Computed values

With RPBE//rev-vdW-DF2, we obtain for HCHO(a) → HCO(a) + H(a) on TiN(100)-N/Ti an Ea from the adsorbed reactant of 1.39 eV and a transition-state energy referenced to the vapor-phase reactant of 0.70 eV.
Calculations on the transfer of hfac from adsorbed BOC(CF3)(CHC(CF3)(O)) to the Rh(111) surface to leave an adsorbed B atom (hfac: hexafluoroacetylacetonate) with r2SCAN+rVV10//rev-vdW-DF2 (remark: the same calculation in rev-vdW-DF2 missed its lab check; the slab's lower magnetic state isn't used) yield an Ea from the adsorbed reactant of 1.52 eV.
Calculations on the elementary step cyclo[C(CH2CH3)(SiI2)CHCHCHCH]* ⟶ cyclo[C(CH2CH3)(SiI)CHCHCHCH]* + I* on the Ru/Si-terminated (110) facet of RuSi in the CsCl structure with RPBE//rev-vdW-DF2 yield an Ea from the adsorbed reactant of 0.77 eV.
Calculations on CHOH(a) → COH(a) + H(a) on NiAl(110)-Al/Ni with RPBE//rev-vdW-DF2 yield an Ea from the adsorbed reactant of 0.64 eV.
With rev-vdW-DF2, we obtain for the reaction Mo(CH2CHCHCH2)2* → Mo(CH2CHCHCH2)(CH2CHCHCH)* + H* on Mo(110) (remark: this method missed its lab check; the barrier may be far too high, as the path may not begin at the reactant's lowest pose) an Ea from the adsorbed reactant of 0.96 eV.
Calculations on the reaction chd* → cyclo[CH2CHCHCHCHCH]* + H* on Si-terminated tetragonal MoSi2(112) (chd: 1,3-cyclohexadiene) with rev-vdW-DF2 (remark: this method missed its lab check) yield an Ea from the adsorbed reactant of 1.44 eV and a transition-state energy referenced to the vapor-phase reactant of -0.56 eV.
Calculations on the reaction SiF4* → SiF3* + F* on Si-terminated tetragonal WSi2(112) with rev-vdW-DF2 (remark: this method missed its lab check; DFT didn't follow the whole path) yield an Ea from the adsorbed reactant of 0.89 eV and a transition-state energy referenced to the vapor-phase reactant of 0.68 eV.
Calculations on the reaction CCH2CH2C* → CCH2CHC* + H* on Ru(0001) with RPBE//rev-vdW-DF2 yield an Ea from the adsorbed reactant of 0.67 eV.
Calculations on *CH3OH → *CH2OH + *H on Al3Ta(110) (Al-terminated) with optB88-vdW//rev-vdW-DF2 (remark: the same calculation in rev-vdW-DF2 missed its lab check) yield an Ea from the adsorbed reactant of 1.68 eV and a transition-state energy referenced to the vapor-phase reactant of 0.92 eV.
Calculations on the reaction MoOBr* → MoBr* + O* on Si-terminated Mo3Si(110) with RPBE//rev-vdW-DF2 yield an Ea from the adsorbed reactant of 0.89 eV.
Calculations on scission of surface-bound CH3C(CH2)N into surface-bound CH3CN and CH2 on the Ni/Si termination of NiSi(111) with rev-vdW-DF2 (remark: this method missed its lab check; the surface itself rearranges) yield an Ea from the adsorbed reactant of 1.63 eV.
Calculations on the reaction Al(acac)(CH3)* → Al(CH3)* + acac* on Co(0001) (acac: acetylacetonate) with r2SCAN+rVV10//rev-vdW-DF2 (remark: the same calculation in rev-vdW-DF2 missed its lab check) yield an Ea from the adsorbed reactant of 0.89 eV.
Calculations on *SiCl4 → *SiCl3 + *Cl on Mo5Si3(110) (Si-terminated) with rev-vdW-DF2 (remark: this method missed its lab check) yield an Ea from the adsorbed reactant of 0.53 eV and a transition-state energy referenced to the vapor-phase reactant of 0.13 eV.
Calculations on the reaction AlCl* → Al* + Cl* on the Al/Sc-terminated Al3Sc(111) surface with optB88-vdW//rev-vdW-DF2 (remark: the same calculation in rev-vdW-DF2 missed its lab check) yield an Ea from the adsorbed reactant of 0.20 eV and a transition-state energy referenced to the vapor-phase reactant of -1.75 eV.
Calculations on the dissociation of adsorbed AlH2F into adsorbed AlH2 and F on W(110) with optB88-vdW//rev-vdW-DF2 (remark: the same calculation in rev-vdW-DF2 missed its lab check) yield an Ea from the adsorbed reactant of 1.16 eV and a transition-state energy referenced to the vapor-phase reactant of -2.01 eV.
Calculations on the dissociation of adsorbed NHN into adsorbed N2 and H on Ir(111) with r2SCAN+rVV10//rev-vdW-DF2 (remark: the same calculation in rev-vdW-DF2 missed its lab check; the saddle is mainly another motion than the bond's breaking) yield an Ea from the adsorbed reactant of 0.76 eV.
Calculations on the reaction Ru(CH3CH(CH2)CH3)Cl3* → Ru(CH3C(CH2)CH3)Cl3* + H* on Al-terminated RuAl(100) with rev-vdW-DF2 (remark: this method missed its lab check; the barrier may be too low, as DFT didn't follow the whole path) yield an Ea from the adsorbed reactant of 0.40 eV.
Calculations on the reaction Al(CH3)3* → Al(CH3)2* + CH3* on Al-terminated θ-CuAl2(001) precovered with 21.9 Cu per nm² (1.46 nm² cell) with r2SCAN+rVV10//rev-vdW-DF2 (remark: the same calculation in rev-vdW-DF2 missed its lab check on clean surfaces' barriers; the surface itself rearranges; the layer rearranges into a lower form than its reference; an adsorbed state may be short-lived; the layer has a lower arrangement that the search missed; the barrier may be too high, as the path starts above the reactants' lowest state; counts from the reactant's rearranged layer; the top may be too high, as its layer is in a higher form than the reactant's; the layer is metastable) yield an Ea from the adsorbed reactant of 0.40 eV.
With rev-vdW-DF2, we obtain for H–N bond scission of NH* to H* + N* over the Si/Ti termination of Ti5Si3(0001) (remark: this method missed its lab check; the program warned about an electronic state) an Ea from the adsorbed reactant of 0.95 eV.
Calculations on the reaction Ti(CH3CH(CH3)O)4* → Ti(CH3CH(CH3)O)3* + CH3CH(CH3)O* on Si-terminated C54-TiSi2(111) precovered with 17.6 Ti per nm² (slab area 1.82 × 10⁻¹⁴ cm² per cell) with optB88-vdW//rev-vdW-DF2 (remark: the same calculation in rev-vdW-DF2 missed its lab check on clean surfaces' barriers; an adsorbed state may be short-lived; only an estimate, as no saddle converged) yield an Ea from the adsorbed reactant of 0.27 eV.
Calculations on the surface reaction SiH3F* → SiH3* + F* on the Si-terminated MnP-type RhSi(011) surface (axes b < a < c) with RPBE//rev-vdW-DF2 (remark: only an estimate, as no saddle converged) yield an Ea from the adsorbed reactant of 0.30 eV and a transition-state energy referenced to the vapor-phase reactant of 0.18 eV.
With RPBE//rev-vdW-DF2, we obtain for AlH2Cl(a) → AlHCl(a) + H(a) on RhAl(110)-Al/Rh (remark: an earlier saddle may be higher) an Ea from the adsorbed reactant of 0.02 eV and a transition-state energy referenced to the vapor-phase reactant of -2.57 eV.
Calculations on the elementary step Ti(CH3)Cl* + * → TiCl* + CH3* on Al-terminated Al3Ti(110) with r2SCAN+rVV10//rev-vdW-DF2 (remark: the same calculation in rev-vdW-DF2 missed its lab check) yield an Ea from the adsorbed reactant of 0.80 eV.
Calculations on the reaction cyclo[C(CCH3)CCHCHCH]* → cyclo[CCCHCHCH]* + CH3C* on Si-terminated CoSi2(111) with r2SCAN+rVV10//rev-vdW-DF2 (remark: the same calculation in rev-vdW-DF2 missed its lab check) yield an Ea from the adsorbed reactant of 1.35 eV.
With rev-vdW-DF2, we obtain for the reaction C2H6* → 2 CH3* on Al-terminated γ-TiAl(110) (remark: this method missed its lab check) an Ea from the adsorbed reactant of 2.82 eV and a transition-state energy referenced to the vapor-phase reactant of 2.63 eV.